Simulation summary

When orthorhombic LaIrPtIn5 in Imm2 is calculated with r2SCAN, the plasma frequency is 4.31 eV, the rms band velocity at the Fermi level is 7.58 ×10⁵ m/s, the figure of merit ρ0λ is 21.4 ×10⁻¹⁶ Ω m², the minimum plasma frequency is 3.84 eV, the ωp,max is 4.60 eV and the product of resistivity and electron mean free path along the most favourable axis is 17.9 ×10⁻¹⁶ Ω m². We ran r2SCAN + spin-orbit coupling on orthorhombic BiCuS3 in Pnma and found that its spin splitting of the valence band is 0.00 meV, its spin-splitting parameter α of the valence band is 0.00 eV Å, its conduction-band spin splitting Δc is 0.00 meV and its coefficient α of the linear-in-k spin splitting in the conduction band is 0.00 eV Å. We ran r2SCAN on rhombohedral Sc4GaAl3 in R-3m and found that its worst-axis ρ0λ is 21.7 ×10⁻¹⁶ Ω m². When triclinic C8H18Cl2N6O4Pt in P-1 is calculated with r2SCAN+rVV10, the energy separation ΔE to the next valence band is 0.10 eV. We ran r2SCAN+U shifted to the HSE06 gap on BiFeF6 in R-3 and found that its n∞ is 1.65, its optical permittivity ε_opt is 2.72, its n(589 nm) is 1.68, its optical birefringence (λ → ∞) is 0.017, its birefringence (λ = 589 nm) is 0.019 and its Abbe number Vd is 29. We ran r2SCAN on monoclinic Y4N2Se2S in C2/m and found that its calculated minimum direct energy gap is 1.82 eV. When SrMnTi(PO4)3 in Cc is calculated with HSE06, the calculated energy band gap is 2.77 eV. When monoclinic K2LaPuO4 in P2/m is calculated with r2SCAN shifted to the HSE06 gap, the calculated offset of the absorption onset above the band gap is 0.29 eV, the photon energy at which the direct absorption coefficient reaches 10 μm⁻¹ is 3.69 eV, the optical absorption coefficient for vertical transitions at a wavelength of 589 nm is 0.00 per μm and the ideal solar conversion efficiency of a 0.5 micron thick PV cell without phonon-assisted absorption is 6.0 %. We ran HSE06 on SrFe2AsP in I4mm and found that its calculated energy band gap is 0.09 eV. When monoclinic La6P2NSe3 in C2/m is calculated with r2SCAN+rVV10, the mean atomic volume is 26.2 Å³/atom. We ran HSE06 on Li4MnCr3O8 in C2/m and found that its largest absolute integrated magnetization in any Mn atomic sphere is 3.33 μB and its largest absolute integrated magnetization in any Cr atomic sphere is 2.45 μB. When hexagonal InNbS2 in P-6m2 is calculated with r2SCAN, the reflectivity (450 nm) is 41 %, the reflectivity (550 nm) is 36 %, the reflectivity (633 nm) is 38 % and the reflectivity (650 nm) is 34 %. When rhombohedral SrAg4As2 in R-3m is calculated with r2SCAN, the average atomic basin volume of strontium from Bader analysis is 19.2 Å3, the average atomic basin volume of silver from Bader analysis is 18.9 Å3 and the average atomic basin volume of arsenic from Bader analysis is 26.0 Å3. We ran r2SCAN on hexagonal Mg6AuAl2 in P-62m and found that its shear elastic modulus is 27.3 GPa, its E-modulus is 70.1 GPa, its Poisson coefficient is 0.29, its crystal density is 3.67 g/cm3, its modulus of hydrostatic compression is 52.7 GPa and its universal anisotropy index A^U is 0.57. We ran r2SCAN on tetragonal Mg4HfPt15 in P4/mmm and found that its unscreened Drude ħω_p is 4.77 eV, its smallest principal Drude plasma energy ħω_p is 3.81 eV, its lowest volume plasmon energy Ep is 21.06 eV, its opaque-surface solar absorptance α_sol is 35 %, its luminous transmittance T_lum for a 10 nm thin film is 14 % and its spectral extent of optical hyperbolicity is 0.00 eV. We ran r2SCAN on Ta6NbRh in Amm2 and found that its plasma frequency is 6.36 eV, its rms band velocity at the Fermi level is 6.18 ×10⁵ m/s, its figure of merit ρ0λ is 8.10 ×10⁻¹⁶ Ω m², its minimum plasma frequency is 6.28 eV, its ωp,max is 6.43 eV and its product of resistivity and electron mean free path along the most favourable axis is 8.00 ×10⁻¹⁶ Ω m².